Simulation summary

## monoclinic SnZnTl₂S₄ [C2]
GLLB-SC results
remark: doubtful
effective mass of electrons: 0.94 m₀

## IrTiO$_{4}$, film, in (110) orientation,, ~9 Å slab cut parallel to {100} of the tetragonal parent structure, with Se occupying the outermost O sites
DFT-PBEsol results
workfunction: 5.36 eV